formula	space group	functional	result
orthorhombic GeO4W	Pnna	r2SCANh	net magnetic moment 0.00 μB per atom
rhombohedral B34O9S28	R3	r2SCAN+rVV10	volume 13.2 Å³ per atom
AcCuO2	R-3m	HSE	computed least direct gap 3.87 eV
triclinic FeO5RuSc	P-1	r2SCAN+U	net magnetic moment 0.00 μB per atom
cubic AlRuTiV	F-43m	r²SCAN	net magnetic moment 0.64 μB per atom
cubic BiFeZr	F-43m	GGA-PBEsol	shear modulus 59 GPa; Young's modulus 152 GPa
orthorhombic Fe3Ge	Pmmn	r²SCAN	formation energy -0.01 eV per atom
trigonal InP5Zn4	P-3m1	r2SCAN+rVV10	volume 19.4 Å³ per atom
monoclinic Al2IrO5	C2/m	r²SCAN	formation energy -2.29 eV per atom
CsCuFe2Se4	Ccc2	r²SCAN	largest atomic moment 3.40 μB; magnetisation 0.00 T; lead of parallel spins over the best other order -343 meV per magnetic atom
CeThO4	P4/mmm	AFQMC on the volume (with the RPA's size correction)	volume by AFQMC 13.91 Å³ per atom; correction by AFQMC to the volume -0.9 %; bulk modulus by AFQMC 205 GPa
hexagonal C2Sr	P-6m2	GGA-PBEsol	net magnetic moment 0.00 μB per atom